- anatase TiO2 with 1 Sn for Ti in 8 formula units, stress-free, space group P-42m, the ideal anatase cell's axes a ≤ b: PBEsol on r2SCAN+rVV10 geometries (remark: this method missed its lab check) optical permittivity along a 6.39, optical permittivity along b 6.39, optical permittivity along c 5.95
- Cu(100) with 3.9×10¹⁴ I/cm² on its terrace, etch step *CuI + *I → CuI2(g) (the Cu is an adatom, and takes I from the terrace), cell area 1.01 nm²: rev-vdW-DF2//r2SCAN+rVV10 (remark: not checked against measurements; its electronic state is in doubt; the open-shell product is less sure) overall barrier (largest rise from any state to a later one, desorption included) 3.26 eV
- gas-phase dissociative ionization e⁻ + GaMe2(CH2tBu) → GaMe(CH2tBu) + CH3⁺ + 2 e⁻: PBE0-D3(BJ)//ωB97X-D3(BJ) (remark: not checked against measurements) thermochemical threshold energy at 0 K 13.08 eV
- C2H6/anatase TiO2(101) adsorption system with a bare substrate, molecular adsorption, coverage 0.86 nm⁻²: rev-vdW-DF2//r2SCAN+rVV10 adsorption energy (negative if bound) -0.26 eV
- gas-phase reaction Te(iPr)2 + NH3 → Te(iPr)(NH2) + C3H8: PBE0-D3(BJ) (remark: not checked against measurements; the barrier from the reactants' complex may be much higher) activation enthalpy at 298 K (one step, from separated reactants) 228.7 kJ/mol, activation entropy at 298 K and 1 bar (one step, from separated reactants) -142 J/(mol K)
- one Li atom on free-standing graphene with a four-atom hole (one C and its three neighbours) whose 6 rim atoms each carry one H: rev-vdW-DF2 on r2SCAN+rVV10 geometries (remark: not checked against measurements) barrier to pass through the sheet from where it lands 0.59 eV
- HCl* → Cl* + H* on Al-terminated θ-CuAl2(001): harmonic transition-state theory on r2SCAN+rVV10//rev-vdW-DF2 (remark: the same calculation in rev-vdW-DF2 missed its lab check on barriers) log10 of the forward rate constant in s⁻¹ (200 °C) 12.2, log10 of the forward rate constant in s⁻¹ (300 °C) 12.2, log10 of the forward rate constant in s⁻¹ (400 °C) 12.1, log10 of the backward rate constant in s⁻¹ (300 °C, per site at unit coverages) -0.3, log10 of the reaction probability per collision from the gas (300 °C) -0.4
- gaseous SbH3, name: antimony trihydride: CCSD(T)//ωB97X-D3(BJ) (remark: not checked against measurements; the ion is at best metastable) adiabatic electron affinity -0.64 eV, anion vertical detachment energy 0.45 eV
- bare TiN(100), MoO2Cl2 adsorbed on a full inhibitor layer of thiophene (bound by thiophene → C4H3S* + ½ H2; 3.9 per nm²), 1.78 nm² cell: transition-state theory on optB88-vdW//r2SCAN+rVV10 (remark: not checked against measurements; its electronic state is in doubt; with estimated vibrations) Arrhenius activation energy of molecular desorption (400 °C) 1.53 eV, log10 of the rate constant of molecular desorption in s⁻¹ (250 °C) 4.4, log10 of the rate constant of molecular desorption in s⁻¹ (400 °C) 7.7, log10 of the rate constant of molecular desorption in s⁻¹ (550 °C) 9.7
- the Σ9 (114)[1-10] symmetric tilt grain boundary in bcc Mo, pulled along its normal at 0 K with the lateral lattice held, 36-site bicrystal 4.5 Å across at its narrowest with boundaries 14 Å apart, 520 eV cutoff, strain counted from the clean bicrystal's length: r²SCAN distance between the Mo-Mo neighbours that the load stretches most (at the highest stress) 3.89 Å, radius of the largest void, to the nearest nucleus (at the highest stress) 2.4 Å, largest lateral slip between neighbouring atoms (at the highest stress) 0.2 Å
- gas-phase reaction Ru(cymene)(chd) → Ru(chd) + cymene, chd: 1,3-cyclohexadiene, cymene: p-cymene: rev-vdW-DF2//PBE0-D3(BJ) (remark: not checked against measurements) reaction enthalpy at 298 K 316.2 kJ/mol
- wurtzite GaN doped with 25% Yb on the cation sites, zero external stress, random alloy modelled by one Ga36Yb12N48 SQS: r2SCAN+rVV10 (remark: not checked against measurements) lattice constant a 3.321 Å, lattice constant c 5.246 Å